| Formula | Space group | Method | Result |
|---|---|---|---|
| BaMg3S4 | P63/mmc | PBEsol | hole mass (harmonic mean over directions) 0.436 m_e; shear modulus (Hill average) 39.12 GPa; Young's modulus (Hill average) 98.01 GPa; elastic constant C11 110.0 GPa; elastic constant C12 42.50 GPa |
| Mg5NiO6 | C2/m | HSE06 | hole mass (harmonic mean over directions) 1.294 m_e; largest spin moment on one atom 1.730 μB |